PBEsol on HSE06 geometries predicts that Ga_Zr–Al_Zr in m-ZrO2 (charge -1, spin 1/2, about C1 symmetry, nucleus: Ga with 4 O at 1.91 to 1.93 Å, part of the defect, 2.69 Å from the atom with the most spin) (remark: this charge is never the stable one) has a ⁶⁹Ga quadrupole coupling constant of 32.4 MHz and a site spin magnetisation (Voronoi-cell integration) of -0.002 electrons.

rev-vdW-DF2 predicts that MoO2Br2(ads) on O-precovered Mo(321) with an O areal density of 10.8 × 10^14 cm⁻² (slab area 1.11 × 10⁻¹⁴ cm² per cell) (remark: this method missed its lab check on clean surfaces; the layer rearranges into a higher form than its reference, and a lower one may exist) has an adsorbate binding energy (negative = attractive) of -3.41 eV.

ωB97M-V/C-PCM//B3LYP-D4 predicts that the cleavage of the Si–O bond in the cluster model Si(NH2)(OH)2–OSiH3 of silicon oxynitride by OH⁻ and N(CH3)4⁺ in water (associative reaction path, 1 M etchant as a preformed complex, 3 added explicit waters) (remark: this method missed its lab check; in ωB97M-V/SMD it lies below a neighboring minimum, so is no barrier from that side) has a free energy of the third activated complex (H transfer) relative to the sum of the individual reactant free energies at 25 °C of -7.4 kJ mol⁻¹.

rev-vdW-DF2 predicts that the reaction HfHCpCl* → HfHCl* + (Cp)* on Hf/N-terminated HfN(100) (remark: close to its periodic image, so may depend on the cell's size; a much lower path may exist; DFT didn't follow the whole path) has a Hf-C bond length in the transition state (breaking bond) of 3.87 Å, an imaginary frequency of the transition state (magnitude, rigid slab) of 25 cm^-1, a q_ads(TS), net Bader charge of -1.01 e and a ZPE correction to the forward barrier of -0.05 eV.

r2SCAN on HSE06 geometries gives V_N–Y_Al in w-AlN (charge +2, spin 1/2, about Cs symmetry, nucleus: N with 4 Al at 1.84 to 1.92 Å, 1.84 Å from the atom with the most spin, mean of 2 alike) (remark: in a test radical the isotropic part was over 25% off the all-electron value) an a_iso(¹⁴N) of 9.06 MHz and a nitrogen-14 anisotropic hyperfine parameter (A∥ − a)/2 of 2.15 MHz.

DFT (r2SCAN) predicts that tetragonal NbP (I41md) (NbAs-type, (001)[110] shear, other stress components relaxed) (remark: not checked against measurements) has a γ_eng at τ_peak of 21 %.

r2SCAN-D4/SMD//B3LYP-D4 with no outer waters predicts that the aqueous equilibrium [Rh(H2O)6]³⁺ + C2H7NO ⇌ [Rh(C2H7NO)(H2O)4]³⁺ + 2 H2O (ligand, in any protonation state: ethanolamine) (remark: the same calculation in ωB97M-V/SMD missed its lab check; the method's mean absolute error on like measurements is 10.1 log units; a structure keeps a stray imaginary mode) has a log stability constant (log₁₀ K) at 25 °C of 18.8.

hybrid DFT (HSE06) gives Mg_Hf in the Mo(110)–m-HfO2(010)–Mo(110) capacitor stack (2.8 Å from the outermost atomic plane of the electrode at interface 1, coordinated by 1 Mo and 5 O, 9.4×10¹³ cm⁻²) (remark: one site in one model; includes another atom's leaving its site) a number of electrons donated to the metal gate by the defect, Bader partitioning of -0.71 and a net atomic charge of Mg from Bader analysis of 1.72 e.